Calculated properties

Si: the Si(001) surface with 1 As, 2 B and 1 H added, structure bc5f30 by PBEsol => net change in energy since the start -1.24 eV